Computed values

Zr2MgTi5Ru4 (I4/mmm), middle pair | r2SCAN+SOC (remark: doubtful: it includes the strain energy of another functional's geometry) | pair interaction energy (negative = attractive) 0.005 eV
rhombohedral LiW15 (R-3m), well-separated dopants | PBEsol (remark: doubtful) | pair interaction energy (negative = attractive) 0.162 eV
cubic Au4MgIn7 (Fd-3m), well-separated dopants | PET-MAD-S 1.6 (machine-learned potential) | pair interaction energy (negative = attractive) 0.134 eV
monoclinic Ta4BiS7 (C2/m), dopants close together | r2SCAN (remark: doubtful: it includes the strain energy of another functional's geometry) | pair interaction energy (negative = attractive) -0.089 eV
monoclinic Sn2Ge2AsO7 (Cm), well-separated dopants | PBEsol+D3 (remark: doubtful: it includes the strain energy of another functional's geometry) | pair interaction energy (negative = attractive) -1.035 eV
Ti7RhAl4C4 (Aem2), far pair | HSE06 (remark: doubtful: it includes the strain energy of another functional's geometry) | pair interaction energy (negative = attractive) 0.143 eV
triclinic Li10Ga2SeS7 (P-1), middle one of the dopant pairs | PET-MAD-S 1.6+D3(BJ) (machine-learned potential) | pair interaction energy (negative = attractive) -0.011 eV
monoclinic In5SnSe6 (Cm), well-separated dopants | rMS-RPBEl (remark: doubtful: it includes the strain energy of another functional's geometry) | pair interaction energy (negative = attractive) 0.720 eV
triclinic Ca4Al5NiO13 (P1), well-separated dopants | PBEsol (remark: doubtful: the cell, or its vacuum, may be too small for this result) | pair interaction energy (negative = attractive) -0.009 eV
orthorhombic TaMo3Se7Cl (Amm2), dopants close together | r2SCAN (remark: doubtful: it includes the strain energy of another functional's geometry) | pair interaction energy (negative = attractive) 0.240 eV
triclinic Ag4Te11SI4 (P1), middle one of the dopant pairs | r2SCAN | pair interaction energy (negative = attractive) -0.021 eV
triclinic Ba7Tl12Zn2S14 (P1), dopants close together | HSE06 (remark: doubtful: it includes the strain energy of another functional's geometry) | pair interaction energy (negative = attractive) -0.705 eV
triclinic Sn2Ge2BSi7 (P1), middle one of the dopant pairs | r2SCAN (remark: doubtful: the reference from which the result counts may be unsound) | pair interaction energy (negative = attractive) 0.226 eV
monoclinic Sc3Al3SiN5 (Cm), dopants close together | HSE06 (remark: doubtful: it includes the strain energy of another functional's geometry) | pair interaction energy (negative = attractive) -5.566 eV
monoclinic La3Pd3Ag3Al5Ga (Cm), dopants close together | HSE06 (remark: doubtful: it includes the strain energy of another functional's geometry) | pair interaction energy (negative = attractive) 0.024 eV
triclinic NaGa5S9 (P1), dopants close together | PBEsol | pair interaction energy (negative = attractive) 0.508 eV
monoclinic Ta4CrCo7 (P2/m), well-separated dopants | PET-OMat-S (machine-learned potential) | pair interaction energy (negative = attractive) -0.069 eV
triclinic Cu4Zn2Sn2CSe7 (P1), dopants close together | mBEEF (remark: doubtful: it includes the strain energy of another functional's geometry) | pair interaction energy (negative = attractive) 0.078 eV
monoclinic Ca4Ir4SO13 (C2), well-separated dopants | HSE06 (remark: doubtful: it includes the strain energy of another functional's geometry) | pair interaction energy (negative = attractive) 0.091 eV
Ag9Ga2Sn16 (I4mm), middle pair | optPBE-vdW (remark: doubtful: it includes the strain energy of another functional's geometry) | pair interaction energy (negative = attractive) -0.130 eV
monoclinic Mg9La16Y2 (Cm), well-separated dopants | WC (remark: doubtful: it includes the strain energy of another functional's geometry) | pair interaction energy (negative = attractive) -0.009 eV
Pt2Ni4Al5Ga (Imm2), middle pair | HISS (remark: doubtful: it includes the strain energy of another functional's geometry) | pair interaction energy (negative = attractive) 0.190 eV
Al7SiP6As2 (Imm2), middle pair | LAK (remark: doubtful: it includes the strain energy of another functional's geometry) | pair interaction energy (negative = attractive) -0.030 eV
Zr6PS9Te2, 2D sheet, dopants close together | r2SCAN (remark: doubtful) | pair interaction energy (negative = attractive) -0.734 eV
triclinic Hf3Zr9Mo3C13F2 (P1), dopants close together | r2SCAN (remark: doubtful: the cell, or its vacuum, may be too small for this result) | pair interaction energy (negative = attractive) 1.540 eV
rhombohedral Nb2Sb12Te21 (R-3), well-separated dopants | HSE06 (remark: doubtful: it includes the strain energy of another functional's geometry) | pair interaction energy (negative = attractive) -0.214 eV
monoclinic Ba2Ga4PSe7 (P2), well-separated dopants | HISS (remark: doubtful: it includes the strain energy of another functional's geometry) | pair interaction energy (negative = attractive) -0.004 eV
orthorhombic Ti5NbNi6Ag3 (Cmmm), middle one of the dopant pairs | r2SCAN (remark: doubtful: it includes the strain energy of another functional's geometry) | pair interaction energy (negative = attractive) -0.046 eV
Mg4Ag4Zn7Ga (C2), far pair | HSE06 (remark: doubtful: it includes the strain energy of another functional's geometry) | pair interaction energy (negative = attractive) 0.032 eV
triclinic Al5B20C2N23 (P1), well-separated dopants | r2SCAN (remark: doubtful: the reference from which the result counts may be unsound) | pair interaction energy (negative = attractive) -0.173 eV
YTa7Se4 (C2/m), close pair | LDA (remark: doubtful: it includes the strain energy of another functional's geometry) | pair interaction energy (negative = attractive) -0.201 eV
AlPd11Sn4 (Amm2), close pair | HSE06 (remark: doubtful: it includes the strain energy of another functional's geometry) | pair interaction energy (negative = attractive) 0.690 eV